Calculated properties

polar Pca2₁ HfO$_2$ containing Sr on 3.12% of cation sites together with compensating O-site vacancies on 1.56% of O sites, (001) growth plane, +1% biaxial strain, disorder represented by a single quasi-random Hf$_{31}$SrO$_{63}$ supercell by HSE06 on r2SCAN+rVV10 geometries (remark: not checked against measurements) -> calculated E$_{gap}$ (counting any defect levels) 5.2 eV
amorphous In-Ga-Zn oxide (In:Ga:Zn = 1:3:6), Zn atom (bonded to 5 O at 1.94 to 2.14 Å), defect-free, quenched sample 1 by DFT-r2SCAN (remark: such values missed their lab check; a learned potential made the glass) -> electric quadrupole interaction constant C_Q(⁶⁷Zn) 7.6 MHz, quadrupolar asymmetry parameter η$_Q$ 0.89
the aqueous cleavage of the Si-O bond of SiF3-OAs(OH)2 (a cluster model of arsenic-doped oxide) by HF, 3 further explicit waters, etchant at 1 mol/L, associative path by r2SCAN-D4/SMD//B3LYP-D4 (remark: this method missed its lab check; a structure keeps a stray imaginary mode) -> Gibbs free energy of the fourth intermediate (adduct) relative to the separated reactants at 25 °C 4.5 kJ/mol
electron-induced heterolytic cleavage IrOCl4 → IrCl4⁺ + O⁻ in the gas phase by r2SCAN-D4//ωB97X-D3(BJ) (remark: not checked against measurements) -> thermochemical threshold at 0 K 11.05 eV
gaseous VO2Cl, name: chlorodioxovanadium by ωB97M-V//ωB97X-D3(BJ) -> contribution of vanadium 3d atomic orbitals to the molecular orbital holding the excess electron in the relaxed anion 72 %, contribution of vanadium 4s atomic orbitals to the molecular orbital holding the excess electron in the relaxed anion 14 %, contribution of oxygen 2p atomic orbitals to the molecular orbital holding the excess electron in the relaxed anion 12 %, RMS radius of the excess-electron orbital in the relaxed anion 1.2 angstrom
Ce:ZrO$_2$ in the antipolar Pbca phase, 3.12 cation% Ce, fully relaxed, single Zr$_{31}$CeO$_{64}$ SQS by HSE06 on r2SCAN+rVV10 geometries (remark: not checked against measurements) -> HOMO energy relative to the polar Pca2_1 phase, anion-aligned -0.13 eV, conduction-band offset relative to the polar Pca21 phase (anion-aligned) -0.01 eV
clean Cu(111), HfI4 adsorbed on a full inhibitor layer of acetic acid (bound by AcOH → C2H3O2* + ½ H2; 6.7 per nm²), less one molecule per cell,, 1.48 nm² supercell, gas pressure 10 Pa by transition-state theory on optB88-vdW//r2SCAN+rVV10 (remark: not checked against measurements; with estimated vibrations) -> lg θ$_{eq}$ for molecular adsorption at 250 °C, with no reactions considered -6.8
the aqueous cleavage of the Si-Si bond of Si(OH)3-SiH3 (a cluster model of silicon) by water (helped by HF), 3 further explicit waters, etchant at 1 mol/L, associative path by DLPNO-CCSD(T)/CBS//B3LYP-D4 plus ωB97M-V/SMD solvation (remark: this method missed its lab check; in ωB97M-V/SMD it lies below a neighboring minimum, so is no barrier from that side) -> activation free energy from the separated reactants to the first transition state (Si–O bond formation) at 25 °C 68.2 kJ/mol
single titanium atom on free-standing graphene with a V2(555-777) defect, at the transition state for crossing the sheet by r2SCAN+rVV10 -> vertical distance from the sheet midplane 0.04 angstrom, net atomic charge of Ti from Bader analysis 1.67 e, Hirshfeld spin moment of Ti 0.00 Bohr magnetons, total magnetization 0 Bohr magnetons, closest Ti–C distance 1.86 angstrom, deformation energy, E$_{def}$, of the 2D sheet 6.73 eV
Ru(0001) surface with a 1/4 ML p(2×2) oxygen adlayer in hcp hollow sites, Si atom (bonded to H and 3 C) of intact adsorbed SiHMe3, areal coverage of 0.99 per square nanometer by r2SCAN ΔSCF on r2SCAN+rVV10 geometries (remark: not checked against measurements; at best metastable, as a reacted form is lower) -> core-level Si 2p3/2 binding-energy shift (relative to Si bonded to H and 3 C in gaseous SiHMe3, after adding the adsorbate-free surface's work function) -0.41 eV, initial-state part of the Si 2p3/2 shift (relative to Si bonded to H and 3 C in gaseous SiHMe3, after adding the adsorbate-free surface's work function) 1.83 eV, final-state (screening) part of the Si 2p3/2 shift (relative to Si bonded to H and 3 C in gaseous SiHMe3, after adding the adsorbate-free surface's work function) -2.24 eV
ordered In$_{0.75}$Al$_{0.25}$As (P$\bar{4}$3m), Sn$_{\mathrm{As}}$, ordered alloy by DFT-HSE06 (remark: a charge may not be stable; not checked against measurements) -> highest stable defect charge state 1 e
gas-phase ion-pair formation e⁻ + Zr(NH2)2(NMe2)2 → Zr(NH2)2(NMe2)⁺ + NMe2⁻ + e⁻ by ωB97M-V//ωB97X-D3(BJ) (remark: not checked against measurements) -> thermochemical threshold at 0 K 8.76 eV